First-principles data

At the r2SCAN+rVV10 level, the calcium bismuth bromide Ca₃BiBr₃ (Pm-3m) shows a number of 6s electrons per bismuth atom in filled states of 1.8, a centroid of the occupied Bi 6s PDOS (E_VBM = 0) of -9.74 eV, a number of 6p electrons per bismuth atom in filled states of 5.1, a centroid of the occupied Bi 6p PDOS (E_VBM = 0) of -0.95 eV, a number of 4p electrons per bromine atom in filled states of 5.8 and a centroid of the occupied Br 4p PDOS (E_VBM = 0) of -3.84 eV.
According to r2SCAN+rVV10, 121Sb Mössbauer spectroscopy of F9 O1 Re1 Sb1 (P2₁/c) has an antimony isomer shift referenced to InSb of 9.49 mm/s, a Sb Mössbauer quadrupole coupling constant e²qQ of 4.95 mm/s, a principal EFG component Vzz at the Sb site of -11.3 ×10²¹ V/m² and an electric field gradient asymmetry η at the antimony nucleus of 0.87.
At the r2SCAN level, intermetallic CaLaPt (P4/mmm) shows a Ca-3d N(EF) per eV per Ca atom of 0.36, a La-5d N(EF) per eV per La atom of 1.00, a La-4f N(EF) per eV per La atom of 0.11 and a Pt-5d N(EF) per eV per Pt atom of 0.068.
At the HSE06 level, Ca2ThH8 (Immm) shows a calculated band-gap energy of 2.2 eV.
At the r2SCAN+U level, B4 Ho2 Ni1 O10 (P2₁/c) shows an effective mass of electrons at an angle of 26° to [101] of 46 mₑ.
At the r2SCAN level, intermetallic Ta₄Nb₃ (R-3m) shows a ħω_p of 7.71 eV, a root mean square (RMS) electron velocity on the Fermi surface of 5.66 ×10⁵ m/s, a ρλ of 5.02 ×10⁻¹⁶ Ω m², a minimum plasma energy ħω_p of 7.66 eV, a highest plasma frequency ωp in any direction of 7.81 eV and a ρλ product along the best axis of 5.00 ×10⁻¹⁶ Ω m².
At the r2SCAN level, the yttrium copper antimonide YCuSb₂ (P4/nmm) shows a number of 4d electrons per yttrium atom in filled states of 2.2, a centroid of the occupied Y 4d PDOS (EF = 0) of -2.82 eV, a number of 3d electrons per copper atom in filled states of 9.8, a centroid of the occupied Cu 3d PDOS (EF = 0) of -3.22 eV, a number of 5s electrons per antimony atom in filled states of 1.6 and a centroid of the occupied Sb 5s PDOS (EF = 0) of -9.69 eV.
At the r2SCAN level, intermetallic Y₆RhAl₂ (P-62m) shows an imaginary part of the interband dielectric function at 0.5 eV of 47, an imaginary part of the interband dielectric function at 0.75 eV of 38, an imaginary part of the interband dielectric function at 1 eV of 32, an imaginary part of the interband dielectric function at 1.25 eV of 23, an imaginary part of the interband dielectric function at 1.5 eV of 18 and an imaginary part of the interband dielectric function at 2 eV of 13.
At the r2SCAN+rVV10 level, the cesium magnesium tin chloride Cs₃MgSn₂Cl₉ (P-3m1) shows a centroid of the occupied Cl 3p PDOS (E_VBM = 0) of -2.92 eV.
According to r2SCAN shifted to the HSE06 gap, the sodium lithium cadmium chloride NaLiCd₂Cl₆ (R3) has a direct absorption onset at α = 1 μm⁻¹ of 4.67 eV, a calculated energy difference ΔE (absorption onset minus band gap) of 0.19 eV, a direct absorption onset at α = 10 μm⁻¹ of 5.30 eV, a direct-transition absorption coefficient α(589 nm) of 0.00 per μm and an ideal PCE at 0.5 μm absorber thickness (direct transitions only) of 0.0 %.
According to r2SCAN, intermetallic Sc₂ZrRu₂ (Cmmm) has a ratio of absorption cross-section to particle volume for a small sphere suspended in water at wavelengths of 400 to 700 nm of 13 μm²/μm³ and a ratio of absorption cross-section to particle volume for a small sphere suspended in water at wavelengths of 700 to 1350 nm of 4.5 μm²/μm³.
At the r2SCAN level, intermetallic Mg₃NiPd₂In₃ (P-62m) shows an elastic constant C11 of 140 GPa, an elastic constant C12 of 79.4 GPa, an elastic constant C13 of 69.7 GPa, an elastic constant C33 of 92.0 GPa and an elastic constant C44 of 46.0 GPa.